* rock-salt quicklime, +3% (001) biaxial strain: HSE06 theoretical energy gap 5.18 eV [experiment: unstrained CaO (rocksalt, Fm-3m): band gap 6.9 eV]
* alpha-germanium telluride in No. 160, -1.2% axial strain in the [0001] direction: PBEsol theoretical energy gap 0.41 eV [experiment: unstrained GeTe (R3m): optical gap 0.8 eV (crystalline, approximate absorption edge, probably Burstein-shifted above the true gap)]
* ordered In₀.₂₅Ga₀.₇₅As₀.₅Sb₀.₅ in No. 38, +1.5% (010) biaxial strain: PBE+SOC theoretical energy gap 0.00 eV
* cadmium mercury zinc sulfide CdHgZnS₃ in No. 156, +2% (0001) biaxial strain: PBE+D3(BJ) theoretical energy gap 0.57 eV
* intermetallic NbCu in No. 166: SCAN theoretical energy gap 0.00 eV
* ordered Mg₀.₅Cd₀.₅Se in No. 156, same cell size and shape as MgZnSe₂: PBEsol theoretical energy gap 1.57 eV
* In₂GaP₂As in No. 44: B3PW91 theoretical energy gap 1.64 eV
* Rb₄HCl₃ in No. 139: HSE06 theoretical energy gap 4.54 eV
* In₂BAlN₄ in No. 6: r²SCAN+rVV10 theoretical energy gap 0.87 eV
* intermetallic Mo₃Al₈ in No. 12, -3% uniaxial deformation along [010], cell otherwise fixed: r²SCAN theoretical energy gap 0.00 eV
* hafnium silicate in No. 65, under biaxial strain of -3% in the (001) plane, other dimensions fixed: PBE0@PBE theoretical energy gap 4.66 eV [experiment: unstrained HfSiO4 (amorphous): band gap 6.0 eV]
* lanthanum yttrium nitride LaY₃N₄ in No. 65, +2% (001) biaxial strain: r²SCAN0 theoretical energy gap 1.97 eV